{"compound": "monoclinic ZrO2", "space_group": "P21/c", "system": "Hf on Zr's site next to La on Zr's site, charge 0, spin 1/2, about C1 symmetry, nucleus: Zr with 7 O at 2.01 to 2.35 Å, 2.12 Å from the atom with the most spin", "method": "hybrid DFT (HSE06)", "remark": "a lower, rearranged state exists; the isotropic part is numerically unsure by about 3 MHz; the isotropic part lacks core polarization", "isotropic ⁹¹Zr hyperfine coupling a [MHz]": 15.6}
{"compound": "HZO (HfZrO4)", "space_group": "Pc", "system": "N at the O position complexed with Al at the Zr position (N_O–Al_Zr), polar orthorhombic phase, Hf and Zr in alternate (001) planes, charge -1, spin 1/2, on the O site with 1 Hf and 2 Zr at a mean 2.11 Å, about C1 symmetry, nucleus: Zr with 6 O at 2.02 to 2.35 Å and 1 N at 2.25 Å, 2.25 Å from the atom with the most spin", "method": "hybrid DFT (HSE06)", "remark": "the isotropic part is numerically unsure by about 3 MHz; the isotropic part lacks core polarization", "isotropic ⁹¹Zr hyperfine coupling a [MHz]": 11.0}